Simulation summary

1. KAgSbCl6 (space group C2), on the lattice of KAgBiCl6: r²SCAN lowest optical phonon at the zone centre (negative if imaginary) 15.67 cm⁻¹
2. MoTiSiGe3 (space group C2): HSE elastic Debye temperature 514.8 K
3. InGaNBi (space group Pm): GGA-PBEsol volume 21.2 Å³ per atom
4. monoclinic C$_2$Br$_4$S$_2$ (space group P2$_1$/c): PET-MAD-S 1.6+D3(BJ) (machine-learned potential) (remark: doubtful: it relaxed to a cell whose proportions differ from the given one's by over 8%; without LO-TO splitting) top optical phonon 808 cm⁻¹
5. Hf2MoRu (space group P4/mmm): r²SCAN (remark: without LO-TO splitting) top optical phonon 218 cm⁻¹
6. trigonal InGa$_5$As$_6$ (space group P31m), +3% uniaxial deformation along [11-20]: r²SCAN volume 24.0 Å³ per atom
7. MgAg2SiS4 (space group P-42m): HSE calculated band gap 2.35 eV
8. trigonal SrPtWO$_6$ (space group P312), in the BaPtWO$_6$ lattice: r²SCAN mean distance to the nearest neighbour 2.029 Å, mean distance from the Sr site to its 6 nearest neighbours 2.660 Å